Cu2MgSiSe2S2 in C2; DFT (r2SCAN); energy of formation -0.74 eV per atom
KSi2P3 in C2/c, (001) surface, ending in P over K, from the bulk band edges; hybrid DFT (HSE06); ionization potential 4.80 eV
Y5Fe2Te2 in Cmcm, (021) surface plane, top layer Y, then Y and YTe; r2SCAN+rVV10; work function 2.87 eV
Sc3GaTe6 in Cmc21, interstitial H; r2SCAN+rVV10 with HSE06 band edges; transition level above valence band (+1/-1) 0.23 eV; transition level below conduction band (+1/-1) 0.83 eV
BaY4Si5O17 in P2_1/m, V_O defect, Wyckoff 2a (0, 0, 0), at the chemical potential limit that most favors the defect; r2SCAN with HSE06 band edges (remark: further charges may be stable); formation energy with Fermi level in mid gap -0.06 eV
BAs, migration of the Al interstitial, zinc-blende, 1+ charge state; DFT (r2SCAN) (remark: In r2SCAN a form with the displaced host atom further from the guest, or the host further rearranged, lies up to 0.7 eV below the lowest compact form; this method missed its lab check); migration barrier (in all three dimensions) 0.91 eV
monoclinic HfO2 in P21/c, Ca on Hf's site next to Si on Hf's site; hybrid DFT (HSE06) (remark: the host may rearrange around Ca_Hf–Si_Hf(+1); a lower state of Ca_Hf–Si_Hf(+1) may be missing; the host may rearrange around Ca_Hf(0)); binding energy (positive if they attract) (Fermi level at the host's own trapped hole's level) 1.27 eV
Bi4Te5Se in C2/m, (201) surface plane, top layer a half-occupied layer of Se, then Te; r2SCAN+rVV10; outer atoms move out from slab middle (Se) -0.23 Å
bixbyite La2O3, (111) surface plane, top layer 3 O, then 3 O and 3 O; DFT (r2SCAN); calculated gap at face 3.25 eV
BiAlO4 in Cmmm, (010) surface plane, top layer O, then BiAlO2, from the bulk band edges; hybrid DFT (HSE06); electron affinity 7.51 eV
Sr4As2O in I4/mmm, V_O defect; r2SCAN+rVV10 with HSE06 band edges (remark: further charges may be stable); emission width at 300 K (hole capture at charge 0) 0.28 eV
marrite (AgPbAsS3), F_S defect, Wyckoff 4e, x = 0.28, y = 0.05, z = 0.16; hybrid DFT (HSE06) (remark: further charges may be stable); transition level above valence band (+1/-1) 1.32 eV; transition level below conduction band (+1/-1) 0.77 eV
Sc7BCl12 in R3, (10-10) surface, ending in Cl over Cl, Cl, Sc (out of ScCl), Cl, Sc, Cl, ScCl and ScB, from the bulk band edges; DFT (r2SCAN); electron affinity 3.83 eV
Y2MgZn4 in C2/m, (001) surface, ending in half a plane of Mg over Y; DFT (r2SCAN); surface energy 1.05 J/m²
La2Au4Zn3Al in P-4m2, (112) surface plane, top layer AuZn, then La2Au2ZnAl; DFT (r2SCAN); surface energy 0.99 J/m²
Tb5Ru19P12 in P-62m, neutral Tb vacancy, site 3g at 0.18 0 0.5, Tb-rich; DFT (r2SCAN); unrelaxed formation energy 4.82 eV; change of net moment without 4f moments 0.0 μB